{"compound": "ordered Ge0.75Si0.25", "space_group": "Cm, No. 8", "system": "biaxially strained by -1.5% in the (001) plane", "method": "GFN1-xTB (tight binding)", "energy relative to the unstrained cell [meV/atom]": 4.255, "mean in-plane stress, positive in tension [GPa]": -1.942}
{"compound": "BaPb3", "space_group": "R-3m, No. 166", "method": "SCAN", "density of states within about 0.4 eV of the Fermi level [states/eV per atom]": 0.482}
{"compound": "RhAg4", "space_group": "P-1", "system": "on the lattice of CoAg4", "method": "LDA", "density of states within about 0.4 eV of the Fermi level [states/eV per atom]": 0.538}
{"compound": "TaVS5", "space_group": "I4mm", "system": "at 4 GPa", "method": "PBEsol", "volume [Å³ per atom]": 28.7}
{"compound": "FeB-type titanium monosilicide", "space_group": "Pnma, No. 62", "system": "biaxially strained by -0.75% in the (001) plane", "method": "PBE", "density of states within about 0.2 eV of the Fermi level [states/eV per atom]": 0.315, "energy relative to the unstrained cell [meV/atom]": 1.900, "mean in-plane stress, positive in tension [GPa]": -2.442}
{"compound": "Gd2Fe15Al2", "space_group": "R-3m, No. 166", "method": "PBE+U", "lattice constant a [Å]": 8.395, "lattice constant c [Å]": 12.57}
{"compound": "ordered Sc0.5Al0.5N", "space_group": "P4/mmm, No. 123", "method": "HSEsol", "calculated smallest direct gap [eV]": 1.724}
{"compound": "ordered PbHf0.5Ti0.5O3", "space_group": "Pmm2, No. 25", "system": "+1.5% [010] uniaxial strain, lateral dimensions fixed", "method": "PBEsol", "calculated smallest direct gap [eV]": 2.244}